Simulation summary

At the optB88-vdW//r²SCAN+rVV10 level, H2 adsorbed on amorphous HfO2 surface with 6.7 OH groups per nm² after bis(tert-butylimido)bis(dimethylamido)molybdenum reacts with O-H* to form O-Mo(NtBu)2(NMe2)* and release dimethylamine (A = 2.39 nm² per cell) (remark: not checked against measurements; one patch of a glass that a learned potential made; the reference surface relaxed to a lower form) shows a molecular ΔE_ads (negative for binding) of -0.10 eV.
According to RPBE//r²SCAN+rVV10, H2 adsorbed on TiN(111), with a full layer of O in the places of the next N, and H on one O in three, carrying the product of O-H* + CoCp(CO)2 → O-Co(CO)2* + CpH (A = 0.93 nm² per cell) (remark: not checked against measurements; includes a rearrangement of the surface; the precursor's own reaction is doubtful) has a molecular ΔE_ads (negative for binding) of -0.07 eV.